Computed values

Within DFT (PBEsol), Sn2ZnO3 (P21/m) (remark: without LO-TO splitting) is found to have a top zone-centre optical mode of 571 cm-1.
CsNbF3 (Pm-3m) was studied in PBEsol+D3(BJ)-ATM, where its volume equals 15.9 Å³/atom.
Na3Ba2CaP2Sb (Amm2) was studied in MACE-MPA-0 (machine-learned potential), where its E_form equals -0.76 eV atom⁻¹.
Within r2SCAN meta-GGA, SrCuH3 (Cmc21) (remark: without LO-TO splitting) is found to have a top zone-centre optical mode of 1572 cm-1.
ordered GeSe0.5S0.5 (Cm) was studied in r2SCAN+rVV10 (remark: doubtful: the gap is so narrow that the bands may be inverted), where its hole effective mass m_h* harmonically averaged over directions equals 0.655 m_0.
Within HSE06 hybrid DFT, Na2Ag2Al (Immm) is found to have a density of states N(E) averaged over approximately E_F ± 0.2 eV of 0.345 states/eV per atom, a Voigt–Reuss–Hill shear modulus of 10.90 GPa, a VRH-averaged elastic modulus E of 29.00 GPa, a Voigt-Reuss-Hill Poisson ratio ν_VRH of 0.331, an aggregate compressional wave velocity V_P of 3.273 km/s and a transverse acoustic velocity v_T in polycrystalline form of 1.645 km/s.
Rb3AuI2 (I4/mmm) was studied in PET-MAD-S 1.6 (machine-learned potential), where its E_form equals -1.30 eV atom⁻¹.
copper(I) tetrabromoaluminate (I-4) was studied in DFT-LDA, where its Voigt–Reuss–Hill shear modulus equals 10.47 GPa, its VRH-averaged elastic modulus E equals 26.16 GPa, its elastic modulus C11 equals 25.22 GPa, its elastic modulus C12 equals 8.65 GPa and its elastic modulus C13 equals 15.57 GPa.
AlSiP (P3m1) was studied in PET-MAD-S 1.6+D3(BJ) (machine-learned potential), where its volume equals 20.3 Å³/atom.
Within PBEsol+D3(BJ), Li2SrSe2 (P-3m1) is found to have an E_form of -1.61 eV atom⁻¹.
Within HSE06 hybrid DFT, Hf4O (Pm-3m) is found to have a density of states N(E) averaged over approximately E_F ± 0.2 eV of 0.473 states/eV per atom, a Voigt–Reuss–Hill shear modulus of 93.59 GPa, a VRH-averaged elastic modulus E of 231.1 GPa, an elastic modulus C11 of 231.7 GPa, an elastic modulus C12 of 102.1 GPa and an elastic modulus C44 of 119.8 GPa.
Within HSE06 hybrid DFT, MgBeGe2P4 (I-4) is found to have a calculated E_gap of 1.93 eV.